## As DB (neighbors: 2 Ga, 1 In) with Cl added, close to the interface between Al<sub>2</sub>O<sub>3</sub> and In<sub>0.5</sub>Ga<sub>0.5</sub>As(110), 0.6 Å deep in In<sub>0.5</sub>Ga<sub>0.5</sub>As, from interface 1 at its top (110) face bordering Al<sub>2</sub>O<sub>3</sub>
TASK results
remark: one site in one model; a lower structure may be missing; the passivant doesn't stay bonded at the defect; the defect moves or rebonds away from this site; its depth differs with its charge; the same calculation in HSE06 missed its lab check
trap energy E<sub>T</sub> − E<sub>V</sub> for the -1/-2 transition, with respect to the In<sub>0.5</sub>Ga<sub>0.5</sub>As valence band: 0.01 eV